Relaxed structures from a DFT study of N on Sb's site in Al4Sb3As (P-43m)

They can include metastable forms and reference structures, such as a clean host or a free molecule. Learned potentials proposed many of the starting structures, and made any amorphous part.

A periodic cell (Al24As6NSb17), relaxed in r2SCAN+rVV10:
48
Lattice="-6.0351 -6.0351 6.0351 -6.0351 6.0351 6.0351 -6.0351 0 -12.0703" pbc="T T T"
Sb -8.937 0.124 -9.04
Al -7.173 1.838 -7.861
Al -10.565 -1.381 -7.482
As -6.04 0.166 -6.2
Sb -8.948 3.004 -6.118
Sb -9.154 -3.029 -5.958
As -12.064 -5.874 -5.882
As -12.072 -0.152 -5.894
Al -7.494 -1.352 -4.726
Al -10.582 1.423 -4.636
Al -4.608 1.482 -4.613
Al -10.929 -4.198 -4.217
Al -13.207 -1.822 -4.212
N -12.073 -3.01 -3.024
Sb -14.983 -0.128 -3.011
Sb -9.157 -0.13 -3.036
Sb -3.015 0.035 -3.022
Sb -12.073 3.005 -3.024
Sb -6.089 3.023 -2.989
Al -10.935 -1.821 -1.836
Al -4.591 -1.48 -1.499
Al -7.555 1.375 -1.458
Al -10.624 4.61 -1.458
Al -13.558 1.423 -1.405
Al -16.642 -1.353 -1.318
Sb -9.163 -3.003 -0.136
As -12.066 -0.15 -0.147
As -6.034 -0.015 -0.022
Sb -9.063 3.009 -0.002
Al -7.515 -1.482 1.369
Al -13.571 -1.382 1.438
Al -1.446 -1.426 1.446
Al -10.631 1.347 1.363
Al -4.588 1.453 1.459
Al -7.474 4.556 1.489
Sb -12.091 3.015 2.895
Sb -5.981 -3.011 2.98
Sb -9.051 -0.053 3.013
Sb -15.2 0.121 2.992
Sb -6.014 3.015 3.131
Al -7.458 -4.553 4.605
Al -13.519 1.454 4.566
Al -10.587 -1.483 4.656
Al -7.47 1.346 4.665
As -12.07 -0.014 6.043
Sb -9.044 3.006 6.027
Sb -8.945 -3.008 6.16
Al -10.551 1.374 7.485

A periodic cell (Al24As6NSb17, charge -2), relaxed in r2SCAN+rVV10 with forces of up to 0.24 eV/Å left:
48
Lattice="-6.0351 -6.0351 6.0351 -6.0351 6.0351 6.0351 -6.0351 0 -12.0703" pbc="T T T"
Sb -8.992 0.044 -9.032
Al -7.142 1.639 -7.881
Sb -8.894 2.987 -6.17
As -6.049 0.073 -6.148
As -12.084 -0.068 -5.951
As -12.08 -5.97 -5.945
Sb -9.225 -3.051 -5.924
Al -7.537 -1.379 -4.677
Al -10.539 1.43 -4.661
Al -4.598 1.495 -4.65
Al -10.98 -4.398 -4.212
Al -12.989 -1.717 -3.983
Sb -6.079 -3.008 -3.087
Sb -15.044 -0.084 -3.054
N -12.08 -3.339 -3.03
Sb -9.123 -0.09 -3.005
Sb -3.031 0.051 -3.025
Sb -12.079 2.977 -3.028
Al -11.19 -1.72 -2.073
Al -4.609 -1.458 -1.487
Al -7.518 1.407 -1.483
Al -10.624 4.572 -1.457
Al -16.621 -1.38 -1.378
Al -13.617 1.426 -1.395
Sb -9.275 -2.933 -0.243
As -12.072 -0.07 -0.101
As -6.037 0.005 -0.007
Sb -9.057 2.993 0.016
Al -7.597 -1.48 1.33
Al -13.526 -1.393 1.422
Al -10.68 1.385 1.401
Al -4.543 1.466 1.442
Al -7.482 4.58 1.475
Sb -6.07 -2.989 2.967
Sb -15.168 0.04 2.984
Sb -9.065 -0.012 3.01
Sb -12.065 -2.989 3.052
Sb -6.01 3.025 3.071
Al -7.494 -4.544 4.634
Al -4.599 -1.395 4.597
Al -7.448 1.382 4.62
Al -13.584 1.467 4.575
Al -10.534 -1.481 4.686
As -12.091 0.006 6.024
Sb -9.068 2.993 6.009
Sb -8.855 -2.933 6.257
Al -10.616 1.411 7.501
Al -7.503 4.573 7.478

A periodic cell (Al24As6NSb17, charge -1, atomic moments summing to 0.3 μB), relaxed in r2SCAN+rVV10 with forces of up to 0.12 eV/Å left:
48
Lattice="-6.0351 -6.0351 6.0351 -6.0351 6.0351 6.0351 -6.0351 0 -12.0703" pbc="T T T"
Sb -8.918 0.133 -9.033
Al -7.112 1.83 -7.874
Al -10.543 -1.377 -7.484
As -6.069 0.134 -6.172
Sb -8.932 2.981 -6.143
As -12.033 -5.907 -5.92
Sb -9.164 -3.051 -5.943
As -12.064 -0.13 -5.924
Al -7.502 -1.381 -4.698
Al -10.568 1.426 -4.643
Al -4.614 1.473 -4.625
Al -10.975 -4.215 -4.226
Al -13.149 -1.819 -4.224
N -12.067 -2.999 -3.029
Sb -14.966 -0.141 -3.035
Sb -9.169 -0.145 -3.021
Sb -3.014 0.032 -3.027
Sb -12.069 3.005 -3.028
Sb -6.097 3.021 -3.001
Al -10.992 -1.814 -1.829
Al -4.59 -1.488 -1.5
Al -7.558 1.367 -1.467
Al -10.631 4.618 -1.456
Al -16.627 -1.382 -1.352
Al -13.565 1.425 -1.406
Sb -9.173 -2.993 -0.145
As -12.063 -0.123 -0.124
As -6.029 -0.021 -0.027
Sb -9.067 3.005 -0.006
Al -7.511 -1.496 1.37
Al -13.585 -1.378 1.426
Al -1.434 -1.419 1.435
Al -10.64 1.358 1.379
Al -4.566 1.441 1.441
Al -7.473 4.546 1.483
Sb -12.098 2.999 2.925
Sb -5.966 -3.014 2.984
Sb -9.046 -0.051 3.01
Sb -15.214 0.126 2.972
Sb -6 2.998 3.098
Al -7.446 -4.565 4.605
Al -10.584 -1.496 4.646
Al -13.535 1.437 4.576
Al -7.455 1.354 4.647
As -12.068 -0.024 6.043
Sb -9.033 3.004 6.021
Sb -8.924 -2.996 6.159
Al -10.542 1.368 7.483

A periodic cell (Al24As6NSb17, charge -2), relaxed in r2SCAN+rVV10 with forces of up to 0.12 eV/Å left:
48
Lattice="-6.0351 -6.0351 6.0351 -6.0351 6.0351 6.0351 -6.0351 0 -12.0703" pbc="T T T"
Al -7.465 -1.401 -10.633
Sb -8.91 0.15 -9.02
Al -7.057 1.823 -7.866
Al -10.525 -1.369 -7.478
Sb -8.917 2.974 -6.163
As -6.102 0.11 -6.14
As -12.009 -5.937 -5.955
Sb -9.176 -3.06 -5.916
As -12.055 -0.094 -5.947
Al -7.511 -1.4 -4.66
Al -10.551 1.446 -4.644
Al -4.621 1.467 -4.633
Al -11.045 -4.228 -4.223
Al -13.116 -1.777 -4.245
N -12.076 -2.977 -3.039
Sb -14.957 -0.137 -3.042
Sb -9.184 -0.148 -3.002
Sb -3.02 0.033 -3.022
Sb -12.07 3.015 -3.025
Sb -6.107 3.021 -3.012
Al -11.049 -1.784 -1.806
Al -4.594 -1.484 -1.482
Al -7.569 1.372 -1.472
Al -10.64 4.638 -1.451
Al -16.623 -1.404 -1.384
Al -13.576 1.445 -1.393
Sb -9.189 -2.972 -0.144
As -12.063 -0.082 -0.09
As -6.034 -0.019 -0.025
Sb -9.078 3.012 -0.005
Al -7.517 -1.503 1.385
Al -13.6 -1.365 1.428
Al -10.655 1.384 1.402
Al -4.557 1.434 1.432
Al -7.479 4.544 1.484
Sb -5.962 -3.011 3.002
Sb -9.052 -0.039 3.016
Sb -15.219 0.141 2.97
Sb -12.11 2.996 2.968
Sb -5.998 2.988 3.075
Al -7.445 -4.573 4.613
Al -10.589 -1.505 4.64
Al -13.551 1.432 4.601
Al -7.451 1.368 4.643
Sb -9.031 3.01 6.033
As -12.073 -0.028 6.054
Sb -8.919 -2.983 6.161
Al -10.542 1.372 7.496

A periodic cell (Al48As12NSb35, charge -1, atomic moments summing to 0.3 μB), relaxed in r2SCAN+rVV10 with forces of up to 0.10 eV/Å left:
96
Lattice="6.0351 12.0703 6.0351 6.0351 6.0351 -12.0703 -6.0351 12.0703 -6.0351" pbc="T T T"
Al 1.074 19.94 -16.299
Sb 0.003 15.107 -15.086
Sb 2.886 18.24 -15.112
Al 4.634 13.47 -13.46
Al 1.455 16.693 -13.51
Al 4.549 19.552 -13.512
Al 4.501 25.519 -13.526
As -0.015 18.22 -12.183
Sb 2.902 21.155 -12.195
As 0.016 12.072 -12.058
Sb -2.997 15.104 -12.074
Sb 3.027 15.083 -12.075
As 6.03 18.111 -12.071
As 6.018 24.136 -12.067
As 6.046 6.152 -11.954
As 6.038 11.97 -11.961
Sb 3.135 9.088 -11.944
Al -1.405 16.717 -10.683
Al 1.451 19.559 -10.663
Al 4.527 22.68 -10.675
Al 1.509 13.471 -10.593
Al 4.588 16.659 -10.616
Al 7.472 25.595 -10.613
Al 4.954 10.273 -10.255
N 6.032 9.084 -9.054
Sb 3.137 11.955 -9.07
Sb 6.035 15.08 -9.051
Sb 3.007 18.114 -9.055
Sb 3.013 24.146 -9.066
Sb 3.159 6.181 -9.031
Sb 0.025 9.066 -9.044
Sb 8.917 11.944 -9.028
Sb -0.026 15.071 -9.04
Sb 9.056 18.126 -9.04
Sb 6.042 21.141 -9.049
Al 4.965 7.879 -7.848
Al 7.108 10.269 -7.847
Al 1.473 10.652 -7.462
Al 4.579 13.502 -7.479
Al 1.429 16.662 -7.484
Al 7.481 16.66 -7.489
Al 4.585 19.566 -7.485
Al 1.443 22.701 -7.489
Al 4.602 25.594 -7.492
Al -1.53 13.541 -7.409
Al 10.622 19.565 -7.445
Al 7.547 22.691 -7.428
Sb 3.141 9.042 -6.166
As 6.043 11.969 -6.151
As 0.024 6.05 -6.054
Sb -3.027 9.068 -6.025
As -0.016 12.082 -6.019
Sb 3.015 15.093 -6.037
Sb 9.051 15.087 -6.031
As -0.012 18.123 -6.028
As 6.046 18.12 -6.038
Sb 3.014 21.134 -6.022
Sb -3.145 15.076 -5.906
Al 1.512 7.524 -4.662
Al 7.464 13.46 -4.667
Al 4.583 10.64 -4.625
Al -1.521 10.693 -4.558
Al 1.433 13.54 -4.579
Al -1.486 16.678 -4.594
Al 4.599 16.666 -4.593
Al 10.616 16.692 -4.593
Al 1.432 19.576 -4.567
Al 7.519 19.559 -4.591
Al 4.591 22.704 -4.567
Sb 0.006 3.031 -2.999
Sb -3.002 6.047 -3.006
Sb 3.029 6.043 -3.037
Sb 0.001 9.065 -3.039
Sb 6.038 9.063 -3.038
Sb 3.037 12.093 -3.026
Sb -0.027 15.099 -3.01
Sb 6.105 15.112 -3.049
Sb 3.024 18.113 -3.016
Sb -0.043 21.114 -2.971
Sb 2.992 24.136 -2.991
Al 4.589 7.503 -1.462
Al 1.451 10.638 -1.46
Al 4.623 13.556 -1.466
Al 1.439 16.665 -1.452
Al 7.576 16.736 -1.479
Al 1.465 4.611 -1.426
Al 4.593 19.579 -1.45
Al 1.395 22.746 -1.372
Sb 3.015 9.06 0.002
As 6.042 12.085 0.005
Sb 3.032 15.102 -0.005
Al 1.455 7.468 1.445
Al 1.45 13.531 1.444
Al 4.61 16.675 1.446
Al 4.586 10.633 1.457
Al 7.489 13.545 1.455

A periodic cell (Al48As12NSb35), relaxed in r2SCAN+rVV10:
96
Lattice="6.0351 12.0703 6.0351 6.0351 6.0351 -12.0703 -6.0351 12.0703 -6.0351" pbc="T T T"
Al 1.137 19.95 -16.286
Sb 0.006 15.121 -15.089
Sb 2.903 18.246 -15.093
Al 4.621 13.464 -13.453
Al 1.459 16.694 -13.512
Al 4.572 19.573 -13.514
Al 4.513 25.54 -13.518
As 0.003 18.263 -12.21
Sb 2.91 21.16 -12.191
As 0.01 12.083 -12.058
Sb -2.993 15.114 -12.078
Sb 3.035 15.103 -12.065
As 6.023 24.147 -12.075
Sb 3.133 9.09 -11.955
As 6.035 6.196 -11.923
As 6.037 11.955 -11.937
Al -1.41 16.746 -10.702
Al 1.453 19.581 -10.653
Al 4.535 22.703 -10.672
Al 1.504 13.483 -10.603
Al 4.604 16.683 -10.62
Al 7.474 25.597 -10.609
Al 4.9 10.272 -10.247
Sb 3.142 6.179 -9.054
N 6.035 9.075 -9.056
Sb 3.134 11.98 -9.057
Sb -0.01 15.105 -9.054
Sb 6.042 15.103 -9.055
Sb 3.015 18.136 -9.067
Sb 6.042 21.163 -9.055
Sb 3.011 24.153 -9.066
Sb 0.024 9.08 -9.046
Sb 8.933 11.974 -9.044
Sb -3.048 12.084 -9.031
Al 4.902 7.879 -7.86
Al 7.173 10.269 -7.865
Al 1.46 10.667 -7.461
Al 4.595 13.52 -7.484
Al 1.445 16.688 -7.484
Al 7.482 16.683 -7.493
Al 4.588 19.585 -7.489
Al 10.624 19.578 -7.454
Al 1.447 22.713 -7.482
Al 4.602 25.603 -7.497
Al -1.525 13.554 -7.43
Al 7.543 22.71 -7.43
Sb 3.136 9.071 -6.155
As 6.051 11.95 -6.186
As 0.026 6.058 -6.062
Sb -3.036 9.078 -6.023
As -0.016 12.106 -6.017
Sb 3.025 15.109 -6.045
Sb 9.047 15.107 -6.045
As 0.004 18.148 -6.023
As 6.04 18.136 -6.041
Sb 3.021 21.154 -6.027
Sb -3.131 15.111 -5.917
Al 1.509 7.519 -4.656
Al 7.483 13.453 -4.685
Al -1.517 10.692 -4.566
Al 4.596 10.653 -4.621
Al 1.449 13.555 -4.581
Al -1.464 16.702 -4.597
Al 4.602 16.679 -4.593
Al 10.618 16.692 -4.592
Al 1.446 19.606 -4.555
Al 7.506 19.572 -4.598
Al 4.589 22.715 -4.564
Sb 6.112 15.111 -3.072
Sb 0.002 3.044 -3.005
Sb -2.995 6.046 -3.012
Sb 3.037 6.061 -3.03
Sb -0.002 9.067 -3.027
Sb 6.044 9.086 -3.037
Sb 3.043 12.106 -3.03
Sb -0.014 15.12 -3.02
Sb 3.028 18.131 -3.02
Sb -0.039 21.147 -2.958
Al 4.6 7.522 -1.457
Al 1.462 10.647 -1.461
Al 4.628 13.571 -1.47
Al 1.45 16.681 -1.456
Al 7.571 16.728 -1.479
Al 4.591 19.591 -1.451
Al 1.457 4.617 -1.435
Al 1.403 22.778 -1.352
Sb 3.019 9.072 0.004
As 0.01 12.098 -0.009
As 6.042 12.101 -0.001
Sb 3.032 15.115 -0.015
Al 1.451 7.484 1.444
Al 1.459 13.549 1.445
Al 4.612 16.679 1.436
Al 4.591 10.648 1.456
Al 7.485 13.555 1.452
Sb 3.026 12.105 3.025

A periodic cell (Al24As6NSb17), relaxed in HSE06:
48
Lattice="-6.0351 -6.0351 6.0351 -6.0351 6.0351 6.0351 -6.0351 0 -12.0703" pbc="T T T"
Sb -8.941 0.123 -9.042
Al -7.177 1.838 -7.863
Al -10.564 -1.389 -7.489
As -6.037 0.157 -6.194
Sb -8.951 3.011 -6.12
Sb -9.152 -3.022 -5.961
As -12.068 -5.882 -5.889
As -12.065 -0.146 -5.901
Al -7.495 -1.362 -4.712
Al -10.578 1.429 -4.632
Al -4.603 1.481 -4.61
Al -10.925 -4.198 -4.217
Al -13.21 -1.822 -4.208
N -12.071 -3.01 -3.022
Sb -14.986 -0.122 -3.005
Sb -9.155 -0.123 -3.04
Sb -3.017 0.033 -3.023
Sb -12.07 3.01 -3.023
Sb -6.081 3.022 -2.99
Al -10.93 -1.821 -1.836
Al -4.585 -1.481 -1.499
Al -7.554 1.381 -1.463
Al -10.618 4.607 -1.462
Al -13.562 1.429 -1.412
Al -16.643 -1.363 -1.332
Sb -9.16 -3.011 -0.135
As -12.075 -0.143 -0.142
As -6.037 -0.014 -0.021
Sb -9.062 3.007 -0.004
Al -7.522 -1.482 1.374
Al -13.574 -1.39 1.444
Al -10.627 1.354 1.369
Al -1.451 -1.429 1.452
Al -4.584 1.454 1.463
Al -7.482 4.555 1.489
Sb -12.083 3.013 2.905
Sb -5.989 -3.012 2.98
Sb -9.052 -0.049 3.013
Sb -15.196 0.12 2.996
Sb -6.021 3.013 3.121
Al -7.465 -4.554 4.6
Al -13.52 1.454 4.563
Al -10.582 -1.483 4.651
Al -7.477 1.353 4.658
As -12.067 -0.014 6.045
Sb -9.042 3.006 6.03
Sb -8.945 -3.013 6.16
Al -10.55 1.381 7.49

A periodic cell (Al24As6NSb17, charge -1, net moment 1 μB), relaxed in HSE06 with forces of up to 0.11 eV/Å left:
48
Lattice="-6.0351 -6.0351 6.0351 -6.0351 6.0351 6.0351 -6.0351 0 -12.0703" pbc="T T T"
Al -7.472 -1.425 -10.629
Sb -8.921 0.127 -9.038
Al -7.116 1.83 -7.87
Al -10.544 -1.384 -7.492
As -6.062 0.121 -6.165
Sb -8.935 2.991 -6.143
As -12.039 -5.921 -5.932
Sb -9.158 -3.041 -5.95
As -12.059 -0.121 -5.933
Al -7.503 -1.39 -4.684
Al -10.562 1.432 -4.642
Al -4.608 1.47 -4.622
Al -10.977 -4.215 -4.228
Al -13.154 -1.817 -4.222
N -12.069 -3 -3.028
Sb -14.968 -0.133 -3.027
Sb -9.165 -0.137 -3.025
Sb -3.016 0.029 -3.027
Sb -12.066 3.005 -3.028
Sb -6.087 3.018 -3.003
Al -10.988 -1.815 -1.83
Al -4.582 -1.486 -1.495
Al -7.559 1.375 -1.473
Al -10.626 4.611 -1.46
Al -16.628 -1.393 -1.37
Al -13.566 1.432 -1.41
Sb -9.171 -2.997 -0.14
As -12.069 -0.116 -0.115
As -6.033 -0.019 -0.026
Sb -9.066 3.004 -0.007
Al -7.517 -1.496 1.376
Al -13.585 -1.386 1.436
Al -10.639 1.367 1.384
Al -4.562 1.441 1.445
Al -7.481 4.548 1.481
Sb -12.09 3.002 2.938
Sb -5.974 -3.016 2.984
Sb -9.05 -0.046 3.008
Sb -15.205 0.122 2.984
Sb -6.009 2.998 3.084
Al -7.453 -4.567 4.6
Al -10.579 -1.497 4.64
Al -13.537 1.442 4.574
Al -7.46 1.361 4.638
As -12.065 -0.022 6.043
Sb -9.032 3.002 6.025
Sb -8.927 -3.003 6.154
Al -10.541 1.374 7.49

A periodic cell (Al24As6NSb17, charge -2), relaxed in HSE06 with forces of up to 0.30 eV/Å left:
48
Lattice="-6.0351 -6.0351 6.0351 -6.0351 6.0351 6.0351 -6.0351 0 -12.0703" pbc="T T T"
Sb -8.993 0.043 -9.041
Al -7.147 1.635 -7.88
Al -10.628 -1.392 -7.466
Sb -8.897 2.984 -6.17
As -6.045 0.07 -6.143
As -12.094 -0.064 -5.956
As -12.086 -5.969 -5.948
Sb -9.222 -3.052 -5.922
Al -7.546 -1.379 -4.675
Al -10.537 1.422 -4.662
Al -4.588 1.501 -4.653
Al -10.975 -4.402 -4.211
Al -12.984 -1.721 -3.972
Sb -6.091 -3.003 -3.081
N -12.08 -3.355 -3.028
Sb -9.121 -0.089 -2.998
Sb -3.03 0.045 -3.026
Sb -12.079 2.967 -3.028
Al -11.192 -1.725 -2.082
Al -4.607 -1.463 -1.485
Al -7.513 1.414 -1.491
Al -10.625 4.569 -1.462
Al -16.615 -1.38 -1.377
Al -13.619 1.419 -1.393
Sb -9.276 -2.918 -0.244
As -12.059 -0.062 -0.096
As -6.041 0.003 -0.007
Sb -9.061 2.99 0.007
Al -7.597 -1.488 1.333
Al -13.53 -1.39 1.41
Al -10.677 1.394 1.413
Al -4.541 1.473 1.438
Al -7.485 4.574 1.469
Sb -12.064 -2.981 3.038
Sb -6.066 -2.98 2.979
Sb -15.164 0.037 2.985
Sb -9.064 -0.02 3.013
Sb -6.004 3.033 3.069
Al -7.502 -4.536 4.634
Al -7.448 1.392 4.61
Al -13.592 1.473 4.582
Al -10.533 -1.491 4.686
As -12.09 0.004 6.022
Sb -9.067 2.99 6.011
Sb -8.854 -2.926 6.261
Al -10.62 1.417 7.505
Al -7.501 4.567 7.48
Sb -9.013 -0.083 9.012

A periodic cell (Al24As6NSb17), relaxed in DD-RSH-CAM with forces of up to 0.15 eV/Å left:
48
Lattice="-6.0351 -6.0351 6.0351 -6.0351 6.0351 6.0351 -6.0351 0 -12.0703" pbc="T T T"
Al -7.482 -1.428 -10.62
Sb -8.938 0.124 -9.04
Al -7.176 1.84 -7.865
Al -10.564 -1.384 -7.487
As -6.04 0.166 -6.202
Sb -8.95 3.005 -6.121
Sb -9.155 -3.028 -5.96
As -12.064 -5.874 -5.882
As -12.072 -0.152 -5.894
Al -7.497 -1.353 -4.724
Al -10.579 1.425 -4.633
Al -4.608 1.484 -4.611
Al -10.925 -4.196 -4.214
Al -13.208 -1.824 -4.207
N -12.071 -3.01 -3.021
Sb -14.983 -0.128 -3.011
Sb -9.155 -0.128 -3.033
Sb -3.017 0.037 -3.024
Sb -12.07 3.005 -3.021
Sb -6.089 3.025 -2.989
Al -10.931 -1.824 -1.837
Al -4.588 -1.482 -1.501
Al -7.555 1.377 -1.461
Al -10.619 4.607 -1.46
Al -13.561 1.424 -1.408
Al -16.641 -1.356 -1.323
Sb -9.163 -3.006 -0.136
As -12.066 -0.151 -0.15
As -6.034 -0.015 -0.02
Sb -9.063 3.006 -0.002
Al -7.52 -1.485 1.371
Al -13.575 -1.383 1.44
Al -10.631 1.349 1.366
Al -4.585 1.455 1.463
Al -7.479 4.553 1.491
Sb -12.091 3.018 2.895
Sb -5.982 -3.012 2.978
Sb -9.052 -0.051 3.011
Sb -15.198 0.122 2.994
Sb -6.016 3.014 3.129
Al -7.461 -4.551 4.602
Al -13.519 1.456 4.564
Al -10.584 -1.484 4.654
Al -7.474 1.348 4.662
As -12.07 -0.014 6.045
Sb -9.042 3.006 6.03
Sb -8.943 -3.007 6.162
Al -10.548 1.376 7.489

A periodic cell (Al24As6NSb17, charge -1, net moment 1 μB), relaxed in DD-RSH-CAM with forces of up to 0.10 eV/Å left:
48
Lattice="-6.0351 -6.0351 6.0351 -6.0351 6.0351 6.0351 -6.0351 0 -12.0703" pbc="T T T"
Al -7.472 -1.423 -10.629
Sb -8.921 0.129 -9.035
Al -7.114 1.832 -7.873
Al -10.544 -1.384 -7.49
As -6.063 0.125 -6.169
Sb -8.935 2.988 -6.144
As -12.037 -5.917 -5.928
Sb -9.159 -3.044 -5.949
As -12.06 -0.125 -5.929
Al -7.503 -1.386 -4.689
Al -10.562 1.429 -4.642
Al -4.608 1.471 -4.623
Al -10.978 -4.212 -4.225
Al -13.151 -1.82 -4.219
N -12.069 -3.001 -3.028
Sb -14.967 -0.135 -3.03
Sb -9.166 -0.139 -3.022
Sb -3.016 0.03 -3.027
Sb -12.066 3.005 -3.028
Sb -6.088 3.018 -3.003
Al -10.991 -1.818 -1.834
Al -4.584 -1.486 -1.496
Al -7.558 1.374 -1.472
Al -10.626 4.613 -1.46
Al -16.628 -1.389 -1.366
Al -13.566 1.429 -1.41
Sb -9.172 -2.995 -0.142
As -12.068 -0.121 -0.12
As -6.033 -0.019 -0.026
Sb -9.067 3.004 -0.007
Al -7.517 -1.496 1.375
Al -13.585 -1.386 1.434
Al -10.64 1.364 1.381
Al -4.562 1.442 1.445
Al -7.48 4.548 1.481
Sb -12.092 3.003 2.934
Sb -5.973 -3.016 2.984
Sb -9.05 -0.047 3.008
Sb -15.205 0.123 2.981
Sb -6.008 2.999 3.088
Al -7.453 -4.567 4.601
Al -10.58 -1.497 4.641
Al -13.536 1.442 4.574
Al -7.459 1.357 4.641
As -12.066 -0.022 6.043
Sb -9.031 3.002 6.025
Sb -8.926 -3 6.156
Al -10.541 1.373 7.489

A periodic cell (Al24As6NSb17, charge -2), relaxed in DD-RSH-CAM with forces of up to 0.19 eV/Å left:
48
Lattice="-6.0351 -6.0351 6.0351 -6.0351 6.0351 6.0351 -6.0351 0 -12.0703" pbc="T T T"
Sb -8.993 0.046 -9.036
Al -7.142 1.639 -7.884
Al -10.628 -1.392 -7.464
Sb -8.895 2.981 -6.173
As -6.048 0.073 -6.145
As -12.094 -0.068 -5.951
As -12.083 -5.967 -5.945
Sb -9.225 -3.056 -5.919
Al -7.547 -1.377 -4.677
Al -10.536 1.423 -4.663
Al -4.589 1.501 -4.656
Al -10.98 -4.397 -4.207
Al -12.986 -1.726 -3.977
Sb -6.093 -3.004 -3.084
N -12.08 -3.348 -3.028
Sb -9.125 -0.093 -2.995
Sb -3.03 0.046 -3.026
Sb -12.079 2.967 -3.028
Al -11.19 -1.73 -2.076
Al -4.608 -1.463 -1.485
Al -7.514 1.413 -1.49
Al -10.625 4.573 -1.462
Al -16.614 -1.378 -1.375
Al -13.619 1.42 -1.392
Sb -9.275 -2.915 -0.245
As -12.058 -0.065 -0.101
As -6.041 0.003 -0.007
Sb -9.062 2.991 0.007
Al -7.596 -1.488 1.333
Al -13.53 -1.391 1.408
Al -10.678 1.392 1.41
Al -4.541 1.472 1.437
Al -7.484 4.573 1.47
Sb -12.064 -2.981 3.037
Sb -6.065 -2.98 2.98
Sb -15.165 0.04 2.98
Sb -9.064 -0.02 3.013
Sb -6.002 3.032 3.071
Al -7.502 -4.537 4.637
Al -7.448 1.389 4.614
Al -13.591 1.472 4.582
Al -10.535 -1.491 4.686
As -12.09 0.004 6.023
Sb -9.066 2.99 6.011
Sb -8.855 -2.923 6.262
Al -10.618 1.416 7.505
Al -7.5 4.57 7.48
Sb -9.008 -0.086 9.008
